Crystal, System, Theory, Remark, Result
amorphous SiO2 with 4.1 OH per nm², "reaction O-H* + Mo(MeCp)(CO)2(NO) → O-Mo(CO)2(NO)* + MeCpH (Mo(MeCp)(CO)2(NO) = dicarbonyl(methylcyclopentadienyl)(nitrosyl)molybdenum) at a full inhibitor layer of bis(dimethylamino)dimethylsilane (bound by SiMe2(NMe2)2 + H* → SiC4H12N* + C2H7N; 2.1 per nm²), 1.45 nm² cell, gas at 10 Pa", transition-state theory on r2SCAN+rVV10, "not checked against measurements; from a constrained structure, not a true saddle; one patch of a glass that a learned potential made; the slab has a lower form; with estimated vibrations", "log10 of the net rate per site in s⁻¹, ignoring competing reactions (150 °C) -13.7; log10 of the net rate per site in s⁻¹, ignoring competing reactions (250 °C) -11.3; log10 of the net rate per site in s⁻¹, ignoring competing reactions (350 °C) -9.7"
aminated monoclinic HfO2(001) with 3.8 × 10¹⁴ cm⁻² bridging NH2 and 3.8 × 10¹⁴ cm⁻² bridging OH, "reaction [C6H6N]* + MoO2Cl2 → Cl* + [C6H6N]MoO2Cl at a full inhibitor layer of aniline (bound by aniline + NH2* → C6H6N* + NH3; 3.8 per nm²), less one molecule per cell,, 1.06 nm² cell, gas at 10 Pa", transition-state theory on optB88-vdW//r2SCAN+rVV10, not checked against measurements; in the adsorbed product the ligand only bridges to the surface; no saddle was found; the products lie above the transition state; the slab has a lower form; with estimated vibrations, "log10 of the net rate per site in s⁻¹, ignoring competing reactions (250 °C) 0.2; log10 of the net rate per site in s⁻¹, ignoring competing reactions (400 °C) 1.3; log10 of the net rate per site in s⁻¹, ignoring competing reactions (550 °C) 1.9"
bare (0001) face of ruthenium, "reaction C8H20NSi* → CH2* + C7H18NSi* at a full inhibitor layer of butyl(dimethylamino)dimethylsilane (bound by SiMe2(nBu)(NMe2) → SiC8H20N* + ½ H2; 1.9 per nm²), 1.57 nm² cell", rev-vdW-DF2//r2SCAN+rVV10, r2SCAN+rVV10 missed its lab check on layers' densities and losses, activation barrier 0.26 eV
clean TiN (100) facet, "tetrakis(tert-butoxo)hafnium adsorbed, 1.78 nm² cell, gas at 10 Pa", transition-state theory on r2SCAN+rVV10, not checked against measurements, "log10 of the equilibrium fractional coverage by the intact molecule, ignoring reactions (250 °C) 0.0"
bare (110) face of tungsten, "reaction C8H20NSi* → CH2* + C7H18NSi* at a full inhibitor layer of (tert-butyl)(dimethylamino)dimethylsilane (bound by SiMe2(tBu)(NMe2) → SiC8H20N* + ½ H2; 2.0 per nm²), 1.48 nm² cell", r2SCAN+rVV10, -, Bader charge of the reacting Si atom at the transition state 2.38 e; Bader charge of the reacting C atom at the transition state -1.04 e; Bader charge of the reacting N atom at the transition state -1.45 e